At the r2SCAN with HSE06 band edges level, Ce at the Ga position in ordered Ga₁.₅Al₀.₅O₃ in P1̄ (crystallographic site 2i, (x, y, z) = (0.08, 0.32, 0.19)) shows a transition level above valence band (+1/0) of 3.55 eV and a transition level below conduction band (+1/0) of 1.08 eV.